{"formula": "a-ZrO2-coated a-SiO2", "case": "Zr atom (bonded to 7 O at 1.98 to 2.39 Å; 2.9 Å from the defect's centre; 0.9 Å into the amorphous ZrO2 from the interface) at an O vacancy (charge +1; spin moment 1 μB; 2.8 Å into the amorphous ZrO2 from the interface) in a stack", "xc": "PBEsol ΔSCF on HSE06 geometries", "remark": "atoms' shifts narrowly missed their lab check; one small model of the interface; the mean of any spin-split line; includes a wider rearrangement of the stack; atoms move off their sites", "core-level Zr 3d binding-energy shift (relative to the mean line inside the amorphous ZrO2 without the defect) [eV]": -0.58}
{"formula": "orthorhombic Hf0.5Zr0.5O2(100) on amorphous SiO2", "case": "Zr atom (bonded to 1 N at 2.02 Å and 7 O at 2.12 to 2.54 Å; bonded to the added N; 1.4 Å into the orthorhombic Hf0.5Zr0.5O2 from the interface) at an O vacancy with added N (charge +1; 0.6 Å into the orthorhombic Hf0.5Zr0.5O2 from the interface) in a stack", "xc": "HSE06 ΔSCF", "remark": "atoms' shifts narrowly missed their lab check; one small model of the interface; the alloy is an ordered stand-in; includes a wider rearrangement of the stack", "core-level Zr 3d binding-energy shift (relative to the same atom without the defect) [eV]": 0.05}
{"formula": "Hf0.5Zr0.5O2-on-SiO2 dielectric stack on the (001) surface of silicon", "case": "Zr atom (bonded to 5 O at 2.00 to 2.37 Å and 1 H at 2.28 Å; bonded to the added H; 4.8 Å into the amorphous Hf0.5Zr0.5O2 from the SiO2/Hf0.5Zr0.5O2 interface nearest the channel's upper face) at interstitial H (charge -1; 4.4 Å into the amorphous Hf0.5Zr0.5O2 from the SiO2/Hf0.5Zr0.5O2 interface nearest the channel's lower face) in a stack", "xc": "PBEsol ΔSCF on HSE06 geometries", "remark": "atoms' shifts narrowly missed their lab check; one small model of the interface; includes a wider rearrangement of the stack; without the defect, a final state kept from drawing electrons into an empty level; a final state kept from drawing electrons into an empty level", "core-level Zr 3d binding-energy shift (relative to the same atom without the defect) [eV]": -0.31, "initial-state part of the Zr 3d shift (relative to the same atom without the defect) [eV]": -0.22, "final-state (screening) part of the Zr 3d shift (relative to the same atom without the defect) [eV]": -0.09}
{"formula": "cubic Y2O3", "sg": "Ia-3", "case": "Zr on Y's site next to a vacancy of O, charge +1, on the Y site with 6 O at 2.25 to 2.33 Å, atom: Zr with 5 O at 2.08 to 2.22 Å, part of the defect", "xc": "PBEsol ΔSCF on r2SCAN geometries", "remark": "such values missed their lab check, which had only other elements", "core-level Zr 3d binding-energy shift (relative to Zr on Y's site at charge +1) [eV]": -0.89}
{"formula": "monoclinic ZrO2", "sg": "#14", "case": "nearest-neighbor Ti_Zr–O_i pair, charge -2, atom: Zr with 8 O at 2.07 to 2.40 Å, 2.1 Å from the defect", "xc": "r2SCAN ΔSCF", "remark": "such values missed their lab check, which had only other elements", "core-level Zr 3d binding-energy shift (relative to the perfect crystal) [eV]": -0.58, "initial-state part of the Zr 3d shift (relative to the perfect crystal) [eV]": -0.48, "final-state (screening) part of the Zr 3d shift (relative to the perfect crystal) [eV]": -0.10}